BaAsF (space group Cmcm) was studied in HSE06 with spin–orbit coupling, where its intrinsic σ/τ along c at 300 K equals 620 ×10¹⁸ per Ω m s, its intrinsic σ/τ along c at 600 K equals 640 ×10¹⁸ per Ω m s and its intrinsic σ/τ along c at 900 K equals 640 ×10¹⁸ per Ω m s.
Within r2SCAN meta-GGA, Tm(SeO3)F (space group P21/c) is found to have a NN Se–O separation of 1.68 Å and a NN Tm–F separation of 2.15 Å.